DFT results

When TaNbS4 in R3m is calculated with HSE06+D3(BJ), the density of states within about 0.2 eV of the Fermi energy is 0.450 states/eV per atom.